According to hybrid DFT (HSE06), ZrIBr (Pnma) has a computed minimum vertical gap between the valence and conduction bands of 0.91 eV.
According to hybrid DFT (HSE06), BiI₂Cl (C2/m) has a computed minimum vertical gap between the valence and conduction bands of 2.52 eV.
At the hybrid DFT (HSE06) level, CuPt-ordered Ga₀.₅Al₀.₅As (R3m) shows a computed minimum vertical gap between the valence and conduction bands of 1.63 eV.
At the hybrid DFT (HSE06) level, NaReP₂ (P6₃/mmc) shows a computed minimum vertical gap between the valence and conduction bands of 1.57 eV.
At the hybrid DFT (HSE06) level, InAlSiO₄ (Pna2₁) shows a computed minimum vertical gap between the valence and conduction bands of 3.44 eV.
At the hybrid DFT (HSE06) level, RbBi(IO₃)₄ (Cc) shows a computed minimum vertical gap between the valence and conduction bands of 4.46 eV.
At the hybrid DFT (HSE06) level, defect chalcopyrite HgGa2S4 (I-4) shows a computed minimum vertical gap between the valence and conduction bands of 2.65 eV, a volumetric mass density of 4.81 g/cm³ and a signed distance to the hull of all other phases (positive above) of -36 meV atom⁻¹. When it is measured, the smallest direct gap is 2.84 eV (thiogallate, 300 K, optical) and the density is 4.95 g/cm³ (direct experimental density, not x-ray).
At the hybrid DFT (HSE06) level, CdZnGe₂O₆ (C2/c) shows a computed minimum vertical gap between the valence and conduction bands of 3.66 eV and a volumetric mass density of 5.77 g/cm³.
At the hybrid DFT (HSE06) level, Li₃LuI₆ (C2/m) shows a computed minimum vertical gap between the valence and conduction bands of 3.18 eV.
At the hybrid DFT (HSE06) level, Na2Ta2O5F2 (I41md) shows a computed minimum vertical gap between the valence and conduction bands of 5.55 eV and a computed band gap with SOC of 5.18 eV.
At the hybrid DFT (HSE06) level, Rb₄(N₃)₃I (P4/mbm) shows a computed minimum vertical gap between the valence and conduction bands of 5.39 eV.
According to hybrid DFT (HSE06), rhombohedral Pb₃(PO₄)₂ has a computed minimum vertical gap between the valence and conduction bands of 4.78 eV.
At the hybrid DFT (HSE06) level, NaSrAlWO₆ (F-43m) shows a computed minimum vertical gap between the valence and conduction bands of 4.00 eV.
According to optB86b-vdW, TeSe (P3121) has a computed minimum vertical gap between the valence and conduction bands of 0.20 eV. Measurements on Se0.5Te0.5 (alloy, P3121) find an optical gap of 0.75 eV (approximate, nominal composition, optical absorption).
At the hybrid DFT (HSE06) level, Ca₂InTe₂I₃ (P3m1) shows a computed minimum vertical gap between the valence and conduction bands of 1.45 eV.
At the hybrid DFT (HSE06) level, RbHS (P4/nmm) shows a computed minimum vertical gap between the valence and conduction bands of 4.36 eV.